With RPBE//r2SCAN+rVV10, we obtain for the removal of one surface atom as H2O(g) on a-SiO2 (free OH termination) + 5.5 HF(ads)/nm² in a rearranged geometry (1.45 nm^2 surface supercell) (remark: not checked against measurements; a rebuilt layer, which a real surface needn't reach; an upper bound; one patch of a glass that a learned potential made) a ΔE_removal at the most favorable site found, with any ligands drawn from the surface of 0.09 eV.

With RPBE//r2SCAN+rVV10, we obtain for the removal of one surface atom as SiCl(g) on HCl/Si(111)-(2×2) (adatoms plus rest atoms) at 3.9 HCl nm⁻², from the clean surface (1.53 nm^2 surface supercell) (remark: not checked against measurements; a rebuilt layer, which a real surface needn't reach; an upper bound) a ΔE_removal at the most favorable site found, with any ligands drawn from the surface of 5.04 eV.

Calculations on the removal of one surface atom as GaCl3(g) on Cl adsorbed on clean GaAs(110), coverage 11.8 nm⁻² (1.35 nm^2 surface supercell) with rev-vdW-DF2//r2SCAN+rVV10 (remark: not checked against measurements; a rebuilt layer, which a real surface needn't reach; an upper bound) yield a ΔE_removal at the most favorable site found, with any ligands drawn from the surface of 0.84 eV.

Calculations on the removal of one surface atom as SiF3(g) on initially bare 4H-SiC(11-20) after adsorption of 14.9 HF per nm² (1.07 nm^2 surface supercell) with r2SCAN+rVV10 (remark: not checked against measurements; a rebuilt layer, which a real surface needn't reach; an upper bound) yield a ΔE_removal at the most favorable site found, with any ligands drawn from the surface of 4.35 eV.

With RPBE//r2SCAN+rVV10, we obtain for the removal of one surface atom as GaCl3(g) on NH2/NH3-terminated GaN(0001) (3:1, one ligand on every top Ga) after NH2-to-Cl exchange at 2.9 sites/nm² (1.05 nm^2 surface supercell) (remark: not checked against measurements; an upper bound; the polar slab has an unscreened field) a ΔE_removal at the most favorable site found, with any ligands drawn from the surface of 4.60 eV.

Calculations on the removal of one surface atom as GeBr(g) on Ge(100)-(2×1), with one H on each dimer atom, after replacing 4.7 H per nm² by Br (1.28 nm² cell) with r2SCAN+rVV10 (remark: not checked against measurements; an upper bound) yield a ΔE_removal at the most favorable site found, with any ligands drawn from the surface of 4.78 eV.

With HSE06//r2SCAN+rVV10, we obtain for the removal of one surface atom as CCl(g) on diamond(111), with one H on each top C atom, after replacing 4.6 H per nm² by Cl (0.88 nm^2 surface supercell) (remark: not checked against measurements; an upper bound) a ΔE_removal at the most favorable site found, with any ligands drawn from the surface of 10.02 eV.